formula  space group  system  functional  remark  result
MoSe$_8$TaW$_2$  No. 8  -  HSE06+D3(BJ)  -  density of states within about 0.4 eV of the Fermi energy 0.188 states/eV per atom
GeO$_5$SnZn  No. 15  -  DFT (LDA)  doubtful  hole conductivity effective mass (directional harmonic mean) 2.277 mₑ
AuSn$_4$ (110)  No. 88  t$_{film}$ = 6.6 Å  DFT (r2SCAN)  -  surface energy 0.35 J m-2
β-silver cadmium iodide  No. 121  neutral vacancy on the Ag sublattice, relative to the pure elements, supercell of 35 atoms  DFT (LDA)  doubtful: it includes the strain energy of another functional's geometry  E$_{form}$ 0.91 eV
Hf3Zr2CN4  C2/m  neutral C-on-N antisite (next to 6 Hf), 30-atom cell  hybrid DFT (HSE06)  -  density of states within about 0.4 eV of the Fermi energy 0.214 states/eV per atom
Ba$_2$F$_6$Ni (0001)  No. 164  t$_{film}$ = 9.0 Å  DFT (r2SCAN)  -  electron affinity χ 1.00 eV
In$_2$ScY$_2$ (100)  No. 127  t$_{film}$ = 11.7 Å  DFT (r2SCAN)  -  computed band gap E$_g$ 0.00 eV
GeS$_3$Se$_3$Y$_8$  No. 166  neutral C at an interstitial site, 30-atom host supercell  r2SCAN+SOC  -  density of states within about 0.4 eV of the Fermi energy 0.369 states/eV per atom
As$_3$Cd$_4$K  No. 166  neutral vacancy on the K sublattice, 32-atom host supercell  DFT (r2SCAN)  -  density of states within about 0.4 eV of the Fermi energy 0.224 states/eV per atom
Ge$_2$S$_4$SiSnTe$_4$  No. 3  -  AM05  -  average electron effective mass 0.33 mₑ
AlMn$_2$Mo  -  slab model of the (110) surface, approximately 8 Å thick, with In on the outermost Al sites  PBEsol+DMFT  -  computed band gap E$_g$ 0.00 eV
AlGa$_4$N$_3$P$_2$ (100)  No. 5  t$_{film}$ = 3.8 Å  hybrid DFT (HSE06)  -  ionisation energy 4.97 eV
AlIn$_4$P$_4$Sb  No. 8  -  MACE-MPA-0 (machine-learned potential)  -  minimum optical phonon frequency ω$_{min}$ at the Γ point (imaginary modes negative) 31.21 cm⁻¹
Mo$_2$Ta  No. 164  neutral B at an interstitial site, 36-atom host supercell  SOGGA  -  density of states within about 0.4 eV of the Fermi energy 0.538 states/eV per atom
B$_2$BaO$_7$Sb$_2$  No. 155  Hf atom occupying a Sb lattice site, 1 in every 8 substituted  vdW-DF-cx  -  computed HOMO-LUMO gap 0.000 eV
Ni3AuSb8  R-3  (0001) surface, 7.3 Å film  DFT (r2SCAN)  -  nearest-neighbor distance averaged over all atoms 2.543 Å; z$_{max}$ − z$_{min}$ of the slab's atomic positions 6.372 Å; smallest interatomic separation 2.491 Å
HfZr2Se2Te4  P1  I substituting for Te (site 1 of 4), 1 in 16  HSE06+D3(BJ)  -  density of states within about 0.4 eV of the Fermi energy 0.227 states/eV per atom
Ta3Ag2  Fmmm  -  DFT (r2SCAN)  -  lattice parameter a 4.755 Å; lattice parameter b 4.756 Å; lattice parameter c 15.51 Å; calculated density 14.37 g/cm³; nearest-neighbor distance averaged over all atoms 2.809 Å; mean interatomic distance between silver and its 14 nearest neighbouring atoms 3.030 Å
I$_6$Mg$_2$Mn  No. 162  isolated sheet, number of layers: 1  PBEsol+DMFT  -  largest paramagnetic-state d-shell local moment at long times 4.870 μ_B; highest instantaneous on-site magnetic moment of the d electrons 4.882 μ_B
Nb$_3$S$_4$  No. 176  Ta atom occupying a Nb lattice site, 1 in every 12 substituted  M06-SX  -  density of states within about 0.4 eV of the Fermi energy 0.235 states/eV per atom
FeMn$_2$PdTi$_4$  No. 119  -  DFT (r2SCAN)  doubtful: it includes the strain energy of another functional's geometry  E$_f$ -0.26 eV atom⁻¹
F$_6$MoV (10$\bar{1}$0)  No. 148  t$_{film}$ = 7.4 Å  LDA+U  -  total magnetic moment per atom 0.62 μ_B/atom
ZrNiSi  P4/nmm  Cu substituting for Ni, 1 in 8  hybrid DFT (HSE06)  -  ΔE$_{sub}$ 0.58 eV
As$_3$La$_8$Se$_5$  No. 166  Br atom occupying a Se lattice site (site 1 of 3), 1 in every 10 substituted  DFT (PBEsol)  -  density of states within about 0.4 eV of the Fermi energy 0.498 states/eV per atom
Cu$_3$O$_{12}$Ru$_4$  No. 204  Sn atom occupying a Ru lattice site, doped with 12.5% tin  DFT (r2SCAN)  -  density of states within about 0.4 eV of the Fermi energy 0.597 states/eV per atom
CdMgTe$_5$Zn$_3$  No. 44  Br atom occupying a Te lattice site (site 4 of 5), doped with 20% bromine  DFT (r2SCAN)  -  lattice parameter a 4.462 Å; lattice parameter b 4.642 Å; lattice parameter c 30.16 Å; average of the 4 shortest interatomic distances from the doping site 2.687 Å; ΔV/V (per-atom volumes) 1.240 %
Al$_2$La$_2$Pd (001)  No. 12  t$_{film}$ = 9.2 Å  hybrid DFT (HSE06)  -  computed band gap E$_g$ 0.00 eV
AgBi$_2$CuIn$_2$  No. 22  -  PET-MAD-S 1.6 (machine-learned potential)  -  polycrystalline shear modulus in the Voigt-Reuss-Hill approximation 8.30 GPa; Hill Young's modulus E$_H$ 23.78 GPa; isotropic Poisson ratio (VRH) 0.433; polycrystalline P-wave velocity 2.706 km s⁻¹; v$_t$ (polycrystal) 0.930 km s⁻¹; Debye temperature Θ$_D$ from the average sound velocity 109.7 K
Hf2CoNi3Si4  P-4m2  neutral Hf vacancy, 40-atom cell  r2SCAN+rVV10  -  density of states within about 0.4 eV of the Fermi energy 0.506 states/eV per atom; spin polarization near the Fermi level 3.88 %; total spin moment m$_s$ of the cell 4.424 μ_B; maximum atom-resolved spin moment 0.917 μ_B
AlIn$_2$N$_4$Sc  No. 156  neutral vacancy on the Al sublattice, 32-atom host supercell  TASK  -  total spin moment m$_s$ of the cell 3 μ_B; maximum atom-resolved spin moment 0.587 μ_B
InMgRh$_2$ (110)  No. 225  t$_{film}$ = 8.9 Å  DFT (PBEsol)  -  surface energy 1.73 J m-2
HfRhAs  Pnma  neutral B interstitial, 24-atom cell, from the pure elements  DFT (PBEsol)  -  E$_{form}$ 2.64 eV